DFT results

At the transition-state theory on ωB97M-V//r2SCAN+rVV10 level, the etch step (*Ge)(*Si)(*SiCl)SiCl + HCl(g) → (*Ge)(*Si)SiCl2 + *SiHCl (HCl breaking the Si-Si dimer bond; Ge in place of one of the site's Si neighbours) on Si(100) 2×1 with both atoms of every dimer bearing one Cl (lateral cell area of 1.18 nm²) (remark: r2SCAN+rVV10 missed its lab check on barriers; a lower path may exist) shows a common logarithm of the reaction frequency per free site in s⁻¹ at 25 °C, gas supplied at 1 Torr of -26.6, a common logarithm of the reaction frequency per free site in s⁻¹ at 250 °C, gas supplied at 1 Torr of -14.1, a common logarithm of the reaction frequency per free site in s⁻¹ at 600 °C, gas supplied at 1 Torr of -7.3 and a log10 of the rate constant (s⁻¹) from the adsorbed state at 25 °C of -20.4.
At the rev-vdW-DF2 with spin-orbit coupling level, monolayer GaSe-type AlS on a polar monolayer of CuInP2S6 (√3×√3 on 1×1 cells, rotated by 30°, the polar layer strained to fit, the polar layer's dipole towards GaSe-type AlS, which lies on its side with the Cu) (remark: not checked against measurements) shows a valence band maximum relative to the vacuum above (at Γ in the supercell's folded zone) of -6.009 eV, a contribution of layer 1 from the bottom to the valence band maximum of 100 %, a contribution of layer 2 from the bottom to the valence band maximum of 0.00 %, an E_CBM − E_vac (top-side vacuum, Γ of the supercell BZ) of -4.429 eV, a fraction of the CBM probability density in layer 1 from the bottom of 97 % and a fraction of the CBM probability density in layer 2 from the bottom of 3 %.
At the r2SCAN+rVV10//rev-vdW-DF2 level, bromine transfer from adsorbed SiH2Br2 to the Si-terminated (10-11) surface of hexagonal MoSi2 to form adsorbed SiH2Br (remark: the same calculation in rev-vdW-DF2 missed its lab check; the saddle is mainly another motion than the bond's breaking; further bonds break past the saddle) shows a reaction barrier measured from the adsorbed reactant of 0.25 eV and a transition-state energy referenced to the vapour-phase reactant of -0.24 eV.
At the RPBE ΔSCF on r2SCAN+rVV10 geometries level, a surface Si atom (bonded to 3 Co and 2 Si, and to N of the adsorbate; level with the adsorbate-free surface's top heavy atom; one of 2 alike) beside intact adsorbed SiH2(NMe2)2 on adsorbate-free (111) surface of CoSi2 with Si/Co/Si as its top three atomic layers (adsorbed at an areal density of 0.91/nm²) (remark: its lab check passed, but had no case like this; partly dissociated, with a bond stretched by over 18%) shows an EB(Si 2p3/2) (EF = 0, calibrated to one experimental line) of 99.55 eV and a binding energy offset of the silicon 2p3/2 photoemission peak from the substrate's own peak of 0.06 eV.
According to r2SCAN, an O atom (bonded to 4 In at 2.10 to 2.32 Å) (the higher in coupling of 2 such) in amorphous In2O3 (quenched structure 3, no defects) (remark: such values missed their lab check; a learned potential made the glass) has a NQCC C_Q for ¹⁷O of 2.03 MHz and an electric-field-gradient (EFG) asymmetry η of 0.14.
At the rev-vdW-DF2 on r2SCAN+rVV10 geometries level, the reaction Ca-O + H2O → Ca-OH + H-O of one molecule with one Ca-O bond in a-CaMgSi2O6 (attack at the Ca of one CaO6 unit, on a typical 2.27 Å bond whose leaving O is linked to 1 Si and 2 Ca at 117° and 135° to it) (remark: the same calculation in r2SCAN+rVV10 missed its lab check on reaction energies; a learned potential made the glass; other bonds change too; the search is unsure in glasses with a metal; the attacked bond doesn't fully break) shows an E(product) − E(empty glass) − E(free molecule) of 0.63 eV.
According to LAK + Boltzmann transport, CsCl-type RuAl(110) roughened by a compact island of about half a monolayer of its own atoms (lateral cell area of 101 Å²) (remark: the same calculation in r2SCAN missed its lab check on pure metals) has a degree of diffuse electron scattering, 1 - p (0 when purely specular) of 0.755, a direction-averaged (ρ − ρ_bulk)·d per surface of a thick film of 8.27 μΩ cm nm, an excess resistivity × film thickness per surface, thick-film limit, for current flow along [001] of 4.16 μΩ cm nm and an excess resistivity × film thickness per surface, thick-film limit, for current flow along [1-10] of 12.39 μΩ cm nm.
At the RPBE level, H solute atom at the [1-10]-axis Σ3 symmetric tilt CSL boundary on the (112) plane of bcc Mo (Γ = 1/0.73 atoms/nm²) (remark: only its sign in r2SCAN was checked against measurements) shows a free-surface minus interface segregation energy per solute atom (Rice-Wang, negative = embrittling), with the most stable site on either fracture surface of -0.87 eV.